First-principles data

[RPA@r2SCAN] CaPbTeS (P4/mmm): enthalpy of mixing ΔH_mix from the P4/mmm end members CaPbTe2 and CaPbS2 = 124.6 meV per atom